Computed values

[HSE06] CuYPbS3 (Cmcm): volume = 21.7 Å³/atom
[r2SCAN] ordered Ta0.5Nb0.5Ni2 (P4/mmm): volume = 12.9 Å³/atom